Calculated properties

bare Mo(110) versus β-Si<sub>3</sub>N<sub>4</sub>(0001) with 6.0 OH and 6.0 NH per nm², initial uptake of tetrakis(dimethylamido)molybdenum with no inhibitor, at 10 Pa precursor / transition-state theory on optB88-vdW//r²SCAN+rVV10 (no better than guessing on published processes) (remark: r2SCAN+rVV10 missed its lab check on sticking probabilities; first steps on ideal surfaces, not a film's selectivity; the slab has a lower form; this approach missed its lab check on selectivity; uptake on Mo(110) may be too high; uptake on hydroxylated Si3N4 is rough) / log₁₀(r(Mo(110))/r(hydroxylated Si<sub>3</sub>N<sub>4</sub>)), T = 150 °C: 2.8 / log₁₀(r(Mo(110))/r(hydroxylated Si<sub>3</sub>N<sub>4</sub>)), T = 250 °C: 3.8 / log₁₀(r(Mo(110))/r(hydroxylated Si<sub>3</sub>N<sub>4</sub>)), T = 350 °C: 4.4